Q: What does HSE give for carbon on the arsenic site in InAl₃As₄ (#215) (ordered alloy)?
A: The nearest-neighbor C-Al distance (charge state -1) is 2.01 Å and the C dopant offset from the lattice site at q = -1 is 0.03 Å.